At the rev-vdW-DF2 level, cubic Mo$_{6}$AgNi [Pm$\bar{3}$] shows a formation enthalpy of 0.23 eV/atom.
At the DFT-PBEsol level, hexagonal VNb$_{5}$N$_{6}$ [P$\bar{6}$2m] shows a formation enthalpy of -1.29 eV/atom.
At the DFT (r2SCAN) level, trigonal RbNiPF$_{6}$ [P3] shows a formation enthalpy of -2.36 eV/atom.
At the DFT-PBEsol level, orthorhombic TaIrNi [Imm2] shows a formation enthalpy of -0.43 eV/atom.
According to hybrid DFT (HSE06), hexagonal MgCd$_{2}$Se$_{3}$ [P6$_{3}$mc] (remark: doubtful: it includes the strain energy of another functional's geometry) has a formation enthalpy of -0.97 eV/atom.
At the DFT (LDA) level, HgHBr [P1] (remark: doubtful: it includes the strain energy of another functional's geometry) shows a formation enthalpy of -0.37 eV/atom.
According to r²SCAN+SOC, trigonal In$_{3}$AlAsSb$_{3}$ [P3m1] has a formation enthalpy of -0.26 eV/atom.
At the PET-OMat-S (machine-learned potential) level, rhombohedral V$_{2}$CoC [R3m] shows a formation enthalpy of -0.28 eV/atom.
According to DFT-PBEsol, Ti3Mo2Si2C7 [R3m] has a formation enthalpy of 0.07 eV/atom.
According to DFT (LDA), orthorhombic InGaAlP$_{3}$ [Imm2] has a formation enthalpy of -0.41 eV/atom.
At the MS0 level, FrRuF6 [R-3m] shows a formation enthalpy of -2.16 eV/atom.
According to PET-OMat-S+D3(BJ) (machine-learned potential), Hg4TeS3 [P-43m] has a formation enthalpy of -0.15 eV/atom.
According to hybrid DFT (HSE06), tetragonal LaCu$_{4}$Zn$_{2}$ [I4/mmm] (remark: doubtful: it includes the strain energy of another functional's geometry) has a formation enthalpy of -0.21 eV/atom.
According to PET-OMAD-S (machine-learned potential), rhombohedral SrMgTe$_{2}$ [R$\bar{3}$m] has a formation enthalpy of -1.26 eV/atom.
According to DFT (r2SCAN), Br1 Cs2 I1 Li2 O1 [I4mm] has a formation enthalpy of -1.55 eV/atom.
According to DFT (LDA), tetragonal Mn$_{8}$B$_{3}$C [P422] (remark: doubtful: it includes the strain energy of another functional's geometry) has a formation enthalpy of -0.35 eV/atom.